{"formula": "hexagonal WC (10-10) on hexagonal MoC (10-10)", "xc": "r²SCAN+rVV10", "contact potential [eV]": 0.146}